Calculated properties

With r²SCAN, we obtain for a Ga atom (bonded to 4 O; 3.26 Å from the defect) at an O vacancy holding one H (charge +1; as H on metal; the missing O was bonded to 3 In and 1 Ga; nearest metals In at 1.9 Å, In at 2.1 Å, Ga at 2.4 Å, In at 2.4 Å and Ga at 3.3 Å) in amorphous InGaZnO4 (a-InGaZnO4) (remark: such values missed their lab check; a learned potential made the glass; includes a lasting rearrangement of the glass) a ⁷¹Ga quadrupolar coupling constant C_Q of 19.8 MHz and an EFG asymmetry parameter η of 0.53.
Calculations on a Ga atom (bonded to 6 O at 1.93 to 2.24 Å) in amorphous Ga2O3 (a-Ga2O3) (defect-free, quenched sample 2) with r²SCAN (remark: such values missed their lab check; a learned potential made the glass) yield a ⁷¹Ga quadrupolar coupling constant C_Q of -10.2 MHz and an EFG asymmetry parameter η of 0.70.